Computed values

| compound | symmetry | system | method | mean outward NN displacement Δr around the defect [Å] | maximum host-atom displacement [Å] |
|---|---|---|---|---|---|
| trigonal Y9Al3N2 | #164 | neutral Al vacancy defect (Vac_Al) (site 2 of 2), 28 atoms/cell | DFT (r2SCAN) | 0.031 | 0.791 |
| tetragonal Y3Al2 | #127 | neutral Y vacancy defect (Vac_Y) (4-fold site), 30 atoms/cell | DFT (r2SCAN) | 0.200 | 0.207 |
| monoclinic CuTi2O5 | #15 | neutral O vacancy defect (Vac_O) (3-fold site), 32 atoms/cell | DFT (r2SCAN) | 0.157 | 0.344 |
| tetragonal NpCuPO | #129 | neutral Np vacancy defect (Vac_Np), 32 atoms/cell | DFT-PBEsol | 0.135 | 0.135 |
| trigonal Y3PdZn3Si2 | #157 | neutral Zn on the Si site (Zn_Si), 27 atoms/cell | DFT (r2SCAN) | 0.008 | 0.022 |
| K2ZnPo2 | Ibam | neutral Zn vacancy, 30-atom cell | DFT (r2SCAN) | -0.093 | 0.760 |
| In3Ga5Se6S2 | P3m1 | neutral S-on-In antisite (site 1 of 3), 48-atom cell | r²SCAN+D3(BJ) | -0.044 | 0.924 |
| tetragonal Ti8Ru3Pd | #123 | neutral Ti vacancy defect (Vac_Ti) (site 3 of 4), 48 atoms/cell | DFT (r2SCAN) | -0.010 | 0.112 |
| MgCd6ZnS8 | P-42m | neutral Mg-on-Cd antisite (site 1 of 3), 32-atom cell | DFT (r2SCAN) | -0.082 | 0.083 |
| orthorhombic Cd3ZnSTe3 | #38 | neutral Zn on the S site (Zn_S), 32 atoms/cell | DFT (r2SCAN) | 0.261 | 0.562 |
| orthorhombic VPt5Ni6 | #71 | neutral Pt vacancy defect (Va_Pt) (site 3 of 3), 36 atoms/cell | DFT (r2SCAN) | -0.073 | 0.154 |
| hexagonal W2N | #194 | neutral N vacancy defect (Vac_N), 24 atoms/cell | DFT (r2SCAN) | -0.013 | 0.025 |
| orthorhombic BaSrZnAs2 | #36 | neutral Sr on the Ba site (Sr_Ba), 30 atoms/cell | DFT (r2SCAN) | -0.051 | 0.075 |
| cubic BaIrP | #198 | neutral Ba vacancy defect (Vac_Ba), 48 atoms/cell | DFT (r2SCAN) | -0.037 | 0.136 |
| orthorhombic Mg14GaSn | #38 | neutral Ga on the Mg site (Ga_Mg) (site 2 of 7), 32 atoms/cell | DFT (r2SCAN) | -0.044 | 0.080 |
| EuZn2Sn2 | P4/nmm | neutral Sn vacancy (5-fold site), 30-atom cell | DFT-PBEsol | -0.755 | 1.946 |
| NbGe2 | P6422 | neutral Nb-on-Ge antisite, 27-atom cell | DFT (r2SCAN) | 0.018 | 0.112 |
| AuSn5Sb4 | I4/mmm | neutral Sb vacancy (site 1 of 2), 30-atom cell | DFT (r2SCAN) | -0.156 | 1.044 |
| hexagonal NbMoCo4 | #187 | neutral Nb vacancy defect (Vac_Nb), 36 atoms/cell | DFT (r2SCAN) | -0.049 | 0.158 |
| tetragonal Mo2RhPt | #123 | neutral Mo vacancy defect (Vac_Mo), 32 atoms/cell | DFT (r2SCAN) | -0.006 | 0.050 |
| tetragonal Ti2PdSi2 | #127 | neutral Si vacancy defect (Vac_Si), 30 atoms/cell | DFT (r2SCAN) | -0.035 | 0.134 |
| tetragonal Sc4SbTe3 | #139 | neutral Te vacancy defect (Vac_Te) (site 1 of 2), 32 atoms/cell | DFT-PBEsol | -0.017 | 0.023 |
| NbWMo2Si8 | I4/mmm | neutral Si-on-Mo antisite, 24-atom cell | DFT (r2SCAN) | 0.049 | 0.059 |
| tetragonal FePt12In3 | #123 | neutral Fe on the Pt site (Fe_Pt) (site 4 of 5), 32 atoms/cell | DFT (r2SCAN) | -0.019 | 0.101 |